single I_Sc defect 4.8 Å beneath the Sc-terminated ScSi(010) surface, axes c < a < b / r2SCAN+rVV10 on rescaled rev-vdW-DF2 geometries (remark: the same calculation in rev-vdW-DF2 missed its lab check on pure metals; run without spin, though it may be magnetic; metastable, as a structure with a displaced host atom lies lower) / substitution energy (I taken from gaseous HI minus ½ H2, Sc returned to solid Sc) 4.26 eV
H in place of one Si atom 5.0 Å below the Ni/Si-terminated NiSi(010) surface, axes b < a < c, H sits at the side of the vacancy, whose formation is included / RPBE on rescaled rev-vdW-DF2 geometries (remark: the same calculation in rev-vdW-DF2 missed its lab check on pure metals) / substitution energy (H taken from gaseous ½ H2, Si returned to solid Si) 1.54 eV
N-terminated ε-TaN(10-11) with Zr in place of one N atom 4.8 Å below the surface, Zr does not stay on-site when relaxed / rev-vdW-DF2 (remark: this method missed its lab check on pure metals; metastable, as a structure with a displaced host atom lies over 1 eV lower) / substitution energy (Zr taken from solid Zr, N returned to gaseous NH3 minus 3/2 H2) 10.63 eV
Sc substituting for one Si atom in the outermost layer of the Si/Ti-terminated C54-TiSi2(131) surface, unit cell with a < b < c / BEEF-vdW on rescaled rev-vdW-DF2 geometries (remark: the same calculation in rev-vdW-DF2 missed its lab check on pure metals) / substitution energy (Sc taken from solid Sc, Si returned to solid Si) 0.61 eV / segregation energy (from the like site 4.6 Å deep, negative if this site is favored) -0.45 eV
V at an Ru site in a-Ru70Ta30, averaged over sites / r2SCAN meta-GGA (remark: not checked against measurements; a learned potential made the glass) / substitution energy (against bulk V and bulk Ru) -0.38 eV
Nb in place of one W atom 1.2 Å below the Si-terminated tetragonal WSi2(112) surface / BEEF-vdW on rescaled rev-vdW-DF2 geometries (remark: the same calculation in rev-vdW-DF2 missed its lab check on pure metals) / substitution energy (Nb taken from solid Nb, W returned to solid W) -0.53 eV / segregation energy (from the like site 5.1 Å deep, negative if this site is favored) -0.22 eV
La substituting for Ta in amorphous Cu50Ta50, averaged over sites / r2SCAN meta-GGA (remark: not checked against measurements; a learned potential made the glass; only 2 sites gave a value) / substitution energy (against bulk La and bulk Ta) 1.87 eV
K substituting for Ti in amorphous Ru50Ti50, averaged over sites / r2SCAN meta-GGA (remark: not checked against measurements; a learned potential made the glass; only 1 site gave a value) / substitution energy (against bulk K and bulk Ti) 5.57 eV
Mg in place of one Ti atom 5.1 Å below the Si/Ti-terminated TiSi(210) surface, axes b < c < a / BEEF-vdW on rescaled rev-vdW-DF2 geometries (remark: the same calculation in rev-vdW-DF2 missed its lab check on pure metals) / substitution energy (Mg taken from solid Mg, Ti returned to solid Ti) 2.35 eV
Al/Ru-terminated RuAl(110) with one outermost Al atom replaced by Zn / BEEF-vdW on rescaled rev-vdW-DF2 geometries (remark: the same calculation in rev-vdW-DF2 missed its lab check on pure metals) / substitution energy (Zn taken from solid Zn, Al returned to solid Al) 1.10 eV / segregation energy (from the like site 4.2 Å deep, negative if this site is favored) -0.57 eV
single Ir_Rh defect on a site 4.5 Å under the stepped (211) surface of Rh / RPBE on rescaled rev-vdW-DF2 geometries (remark: the same calculation in rev-vdW-DF2 missed its lab check on pure metals) / substitution energy (Ir taken from solid Ir, Rh returned to solid Rh) -0.07 eV
single niobium atom substituted into the tungsten lattice 3.1 Å beneath the (100) face / BEEF-vdW on rescaled rev-vdW-DF2 geometries (remark: the same calculation in rev-vdW-DF2 missed its lab check on pure metals) / substitution energy (Nb taken from solid Nb, W returned to solid W) -0.31 eV / segregation energy (from the like site 4.6 Å deep, negative if this site is favored) -0.13 eV
single Mg_Ru defect on a site 3.9 Å under the stepped (10-15) surface of Ru / r2SCAN+rVV10 on rescaled rev-vdW-DF2 geometries (remark: the same calculation in rev-vdW-DF2 missed its lab check on pure metals) / substitution energy (Mg taken from solid Mg, Ru returned to solid Ru) 0.48 eV
Nb substituting for W in amorphous Ru46W28N26, averaged over sites / r2SCAN meta-GGA (remark: not checked against measurements; a learned potential made the glass; only 2 sites gave a value) / substitution energy (against bulk Nb and bulk W) -1.29 eV
Pd in place of one Rh atom 0.5 Å below the Si-terminated MnP-type RhSi(011) surface, axes b < a < c / rev-vdW-DF2 (remark: this method missed its lab check on pure metals) / substitution energy (Pd taken from solid Pd, Rh returned to solid Rh) 0.17 eV / segregation energy (from the like site 3.3 Å deep, negative if this site is favored) -0.20 eV
substitutional Ga at the Ti site 3.8 Å below the Si/Ti-terminated Ti5Si3(0001) surface / r2SCAN+rVV10 on rescaled rev-vdW-DF2 geometries (remark: the same calculation in rev-vdW-DF2 missed its lab check on pure metals; the slab may have a lower magnetic state; run without spin, though it may be magnetic) / substitution energy (Ga taken from gaseous GaH3 minus 3/2 H2, Ti returned to solid Ti) 0.11 eV
one palladium atom incorporated in delta-phase Ni2Si at the nickel lattice site 0.7 Å below the (100) surface terminated by nickel, indices refer to a cell with b < a < c / r2SCAN+rVV10 on rescaled rev-vdW-DF2 geometries (remark: the same calculation in rev-vdW-DF2 missed its lab check on pure metals; the clean slab may be magnetic) / substitution energy (Pd taken from solid Pd, Ni returned to ferromagnetic solid Ni) -0.23 eV